r²SCAN with spin-orbit coupling in second variation predicts that Ta2MnFe (P4/mmm) has an orbital moment m$_{L}$ of the most magnetic atom calculated with r²SCAN of 0.048 μB.

vdW-DF-cx predicts that SbAsTeS (P2$_{1}$/m, monoclinic) has a theoretical band gap E$_{g}$ of 0.00 eV.

PBE gives CsPr$_{2}$CuTe$_{4}$ (Cmcm, orthorhombic) a mass per unit volume of 5.67 g/cm^3 and an energy relative to competing phases of 11 meV per atom.

r2SCAN gives La$_{3}$O$_{4}$ (P$\bar{3}$m1, trigonal) a magnetic moment of 0.00 Bohr magnetons per atom.

PBE gives HfAl$_{2}$Ge (I4/mmm, tetragonal) a magnetic moment of 0.00 Bohr magnetons per atom.

r²SCAN+rVV10 gives TlAg$_{2}$EuTe$_{4}$ (P4mm, tetragonal) a mass per unit volume of 7.86 g/cm^3, an energy relative to competing phases of -16 meV per atom, a crystal binding energy relative to isolated atoms of 3.27 eV atom⁻¹ and a density of states at the Fermi level of 0.56 per eV per atom.

PBE predicts that TmAu$_{3}$ (I4/mmm, tetragonal) has an elastic shear modulus of 27.1 GPa and a tensile modulus of 75 GPa.

r2SCAN predicts that LuNiAl (P-62m) has an average volume per atom of 17.0 Å^3/atom.

r2SCAN gives CsNa$_{4}$Au (I4/mcm, tetragonal) a magnetic moment of 0.00 Bohr magnetons per atom.

PBE gives MnF2 (Fd-3m) a magnetic moment of 0.00 Bohr magnetons per atom.

r²SCAN+rVV10 predicts that MgGa$_{2}$Te$_{2}$Cl$_{2}$ (P3m1, trigonal) has a mass per unit volume of 4.25 g/cm^3, an energy relative to competing phases of 50 meV per atom and a crystal binding energy relative to isolated atoms of 3.36 eV atom⁻¹.

PBE force theorem gives MnVTe$_{2}$ (P$\bar{3}$m1, trigonal) (transition: Néel) a force-theorem Weiss temperature of -471 K.

r²SCAN+U+rVV10 gives MnI2 (P42/nmc) an average volume per atom of 38.8 Å^3/atom.

r²SCAN+D4 gives LiGeI3 (P3m1) an energy per unit area required to peel a layer from the bulk of 11.9 meV/Å^2.

r2SCAN predicts that Cu$_{2}$Be (P$\bar{6}$2m, hexagonal) (spin polarisation off) has a bulk elastic modulus of 159 GPa.

r²SCAN+rVV10 predicts that TlCu$_{3}$O$_{4}$ (Fm$\bar{3}$m, cubic) has a mass per unit volume of 7.74 g/cm^3, an energy relative to competing phases of 75 meV per atom, a crystal binding energy relative to isolated atoms of 3.99 eV atom⁻¹ and a density of states at the Fermi level of 0.14 per eV per atom.

a learned potential, harmonic, on a structure that the potential relaxed and DFT didn't gives cesium tetrafluoroaurate(III) (CsAuF$_{4}$) (I4/mcm, tetragonal) a lowest zone-center optical phonon frequency (MLIP, imaginary shown as negative) of -23 cm-1, a maximum phonon frequency at Γ from a machine-learned interatomic potential (no NAC) of 609 cm-1, a lowest vibrational wavenumber among modes that double the unit cell (machine-learned force field, negative when imaginary) of -24 cm-1, a MLIP minimum phonon frequency ω$_{min}$ (negative if imaginary, otherwise 0) of -24 cm-1 and a highest phonon wavenumber calculated with a machine-learning force field of 654 cm-1.

HSEsol predicts that KNa2Cu3P2 (R-3m) has a theoretical band gap E$_{g}$ of 1.26 eV.

r2SCAN gives perovskite RbMnF3 (Pm-3m) a mass per unit volume of 4.32 g/cm^3, an energy relative to competing phases of -36 meV per atom and a crystal binding energy relative to isolated atoms of 4.33 eV atom⁻¹. In the lab, RbMnF3 (Pm-3m) shows a density of 4.3 g/cm³ (298 K, X-ray density).

PBE predicts that CeCo2B2N (I4/mmm) has a mass per unit volume of 7.60 g/cm^3, an energy relative to competing phases of 8 meV per atom, a crystal binding energy relative to isolated atoms of 6.13 eV atom⁻¹ and a density of states at the Fermi level of 0.94 per eV per atom.

r2SCAN gives Fe3Ni (P42/mmc) a mass per unit volume of 8.10 g/cm^3, an energy relative to competing phases of 26 meV per atom, a crystal binding energy relative to isolated atoms of 4.70 eV atom⁻¹ and a density of states at the Fermi level of 0.70 per eV per atom.

PBE predicts that iron(III) oxide-hydroxide (FeO(OH)) (Pna2$_{1}$, orthorhombic) has a formation energy per atom of -1.12 eV atom⁻¹. Experimentally, FeO(OH) (goethite (α), Pnma) has a formation enthalpy of -559.3 kJ/mol (298 K).

r2SCAN predicts that WBe2 (Fd-3m) has a theoretical band gap E$_{g}$ of 0.00 eV.

r2SCAN predicts that thallium sesquioxide (Tl$_{2}$O$_{3}$) (R$\bar{3}$m, rhombohedral) has a formation energy per atom of -0.63 eV atom⁻¹. In the lab, Tl2O3 (Ia-3) shows a formation enthalpy of -394.6 kJ/mol (298.15 K).